First-principles data

Formula; Space group; System; Method; Remark; Result; measured
chalcopyrite-type ZnGeP2; -; substitutional Te on the P site (Te_P), 1-in-16 replacement; optB88-vdW+U; -; "calculated widest gap in the density of states around E_F 1.052 eV; calculated gap between the highest occupied and lowest unoccupied levels 0.000 eV"; undoped ZnGeP2 (chalcopyrite, I-42d): band gap = 2.2 eV (0 K, direct)
AgCu3Sb4; Cm; -; r2SCAN; -; electronic density of states near the Fermi level (within about 0.4 eV) 0.404 states/eV per atom; -
NbRu3Co2Al4; P4mm; neutral Al vacancy (site 3 of 4), 40-atom cell; r2SCAN+rVV10; -; "electronic density of states near the Fermi level (within about 0.4 eV) 0.552 states/eV per atom; spin polarization near the Fermi level 2.53 %; cell spin magnetic moment 9.323 μ_B; maximum local spin moment 1.420 μ_B"; -
wurtzite ZnS; P63mc; neutral Zn interstitial, 36-atom cell, S-rich; optB88-vdW; doubtful: it includes the strain energy of another functional's geometry; formation energy 5.35 eV; -
GeSb2Te4; R3m; Si substituting for Te (next to 6 Sb), 1 in 28; r2SCAN+rVV10; -; "cell parameter a 4.201 angstrom; cell length c 42.46 angstrom; average nearest-neighbor distance at the 6-coordinate dopant site 2.856 angstrom; change in average atomic volume -2.155 %"; -
(11-20) GaZnRu2Sc4 surface; R-3m; 11.4 Å thick; r2SCAN; -; work function φ 3.78 eV; -
Ga2TeS; -; Ge substituting for Ga (next to 1 Ga, 1 S and 2 Te) in a sheet, 1 in 16; LDA; doubtful; work function φ 4.05 eV; -
Ga4Al2P3As3; Pm; neutral Ga-on-As antisite (site 2 of 3), 24-atom cell, from the pure elements; SCAN; doubtful: it includes the strain energy of another functional's geometry; formation energy 1.92 eV; -
Ba4Mg3Ag; P4/mmm; (110) surface, 11.9 Å film; PBEsol; -; work function φ 2.50 eV; -
(11-20) ZnK4Sb2 surface; R-3m; 5.9 Å thick; r2SCAN+rVV10; -; ionization energy 2.26 eV; -
VLiF4; Cmmm; -; WC; -; net magnetization 0.33 μB per atom; -
In4Hf3; P4/mbm; substitutional Sc on the Hf site (Sc_Hf) (10-fold site), 1-in-12 replacement; LDA; -; electronic density of states near the Fermi level (within about 0.4 eV) 0.676 states/eV per atom; -
CdSnZn2Te4; I-4; (100) surface, 16.3 Å film; r2SCAN; -; calculated smallest direct gap 1.057 eV; -
ZrLa2SrO6; R3; substitutional Ti on the Zr site (Ti_Zr), 1-in-4 replacement; MS1; doubtful: it includes the strain energy of another functional's geometry; substitution energy E_sub 1.22 eV; -
Fe2Ga2S5; P63/mmc; sheet, 2 layers; rVV10; not the ground state; net magnetization 0.44 μB per atom; -
(100) ordered Hg0.4Zn0.6Te surface; I-4m2; 4.4 Å thick; PBEsol; -; E_vac − E_CBM 3.51 eV; -